[DFT-r2SCAN] Ba2SrSnSe3S in Pm: enthalpy of formation = -1.9 eV atom⁻¹